First-principles data

We ran rev-vdW-DF2 on C6H6 adlayer on Si-terminated TiSi2 (C54) (111) (1.82 nm² cell) (remark: at best metastable in rev-vdW-DF2; lies above a mixture of thinner and denser layers in rev-vdW-DF2) and found that its WF at 2.8 per nm² is 4.28 eV and its average Bader charge per adsorbate at a coverage of 2.8 nm⁻² is -0.27 e. We ran rev-vdW-DF2 on an adlayer of dmpd on Ru(10-15) (1.35 nm² cell, dmpd: 2,4-dimethylpentadienyl) and found that its WF at 0.7 per nm² is 4.31 eV, its average Bader charge per adsorbate at a coverage of 0.7 nm⁻² is -0.47 e, its WF at 1.5 per nm² is 3.87 eV, its average Bader charge per adsorbate at a coverage of 1.5 nm⁻² is -0.53 e, its WF at 2.2 per nm² is 3.60 eV and its average Bader charge per adsorbate at a coverage of 2.2 nm⁻² is -0.53 e. When an adlayer of NO on Si-terminated hexagonal MoSi2(10-11) (1.07 nm² cell) is calculated with rev-vdW-DF2 (remark: at best metastable in rev-vdW-DF2), the WF at 0.9 per nm² is 5.18 eV and the average Bader charge per adsorbate at a coverage of 0.9 nm⁻² is -2.27 e. We ran rev-vdW-DF2 on the CH3(ads) layer on ZrSi2(021) (Si-term., c < a < b) (0.92 nm² cell) (remark: the surface itself rearranges; at best metastable in rev-vdW-DF2; may be far too high, as forms that rebuild the surface were set aside) and found that its WF at 12.0 per nm² is 3.42 eV and its average Bader charge per adsorbate at a coverage of 12.0 nm⁻² is -0.70 e. When C5H5 adsorbed on the Al/Ni-terminated NiAl(110) surface (1.64 nm² cell) is calculated with rev-vdW-DF2 (remark: a forced packing, past saturation), the WF at 6.1 per nm² is 4.14 eV and the average Bader charge per adsorbate at a coverage of 6.1 nm⁻² is -0.64 e. We ran RPBE//r²SCAN+rVV10 on copper (111) surface, bare before adsorption, with 9.1 × 10¹⁴ F atoms/cm² adsorbed (0.66 nm² cell) (remark: r2SCAN+rVV10 missed its lab check on level shifts) and found that its Φ is 6.47 eV and its work function change relative to the unmodified surface is 1.81 eV. When an adlayer of atomic B on Ir(211) (1.09 nm² cell) is calculated with rev-vdW-DF2, the WF at 0.9 per nm² is 5.57 eV, the average Bader charge per adsorbate at a coverage of 0.9 nm⁻² is 0.25 e, the WF at 3.7 per nm² is 5.62 eV, the average Bader charge per adsorbate at a coverage of 3.7 nm⁻² is 0.28 e, the WF at 5.5 per nm² is 5.58 eV and the average Bader charge per adsorbate at a coverage of 5.5 nm⁻² is 0.32 e. When an overlayer of SiH3 on Si-terminated CoSi2(111) (1.12 nm² cell) is calculated with rev-vdW-DF2, the WF at 6.3 per nm² is 4.48 eV, the average Bader charge per adsorbate at a coverage of 6.3 nm⁻² is -0.11 e, the WF at 7.2 per nm² is 4.22 eV, the average Bader charge per adsorbate at a coverage of 7.2 nm⁻² is -0.15 e, the WF at 8.1 per nm² is 4.08 eV and the average Bader charge per adsorbate at a coverage of 8.1 nm⁻² is -0.14 e. When P adlayer on the Si-terminated Mo3Si(110) surface (1.35 nm² cell) is calculated with rev-vdW-DF2 (remark: at best metastable in rev-vdW-DF2), the WF at 17.7 per nm² is 4.58 eV, the average Bader charge per adsorbate at a coverage of 17.7 nm⁻² is -0.33 e, the WF at 18.5 per nm² is 4.68 eV and the average Bader charge per adsorbate at a coverage of 18.5 nm⁻² is -0.25 e. We ran r²SCAN+rVV10 on Os on Au(111) in pseudomorphic registry (2 monolayers) and found that its Φ is 5.13 eV, its minimum first-layer–substrate Au distance is 2.84 Å, its net Bader charge per atom of the first layer is 0.17 e, its size of the outermost atomic layer's Hirshfeld spin moment, per atom is 0.00 μB and its surface d-band center vs. EF, top layer is -1.76 eV. We ran PBEsol on rescaled r²SCAN geometries on a free-standing 0.7 nm thick (110) film of Ta (Im-3m) (3 atomic layers, with 6.5 N atoms/nm² adsorbed in an ordered layer on the top face) (remark: this method missed its lab check on elements' work functions) and found that its average work function of the top and bottom surfaces is 4.72 eV. When a free-standing 1.33 nm diameter [111] nanowire of RuAl (ruthenium aluminide) (#221) (54 atoms per repeat, as Al27Ru27) is calculated with DFT (r2SCAN) (remark: this method missed its lab check on elements' work functions; magnetic here, unlike the bulk, perhaps spuriously), the work function Φ is 4.65 eV.